{"compound": "TaNi2Si2", "space_group": "I4/mmm, tetragonal", "method": "GGA-PBEsol", "resistivity ρ at 300 K [μΩ·cm]": 26.2}
{"compound": "BaPdAlSi2", "space_group": "I-4m2, tetragonal", "system": "lattice parameters set to CaPdAlSi2 values", "method": "r2SCAN meta-GGA", "resistivity ρ at 300 K [μΩ·cm]": 15.3}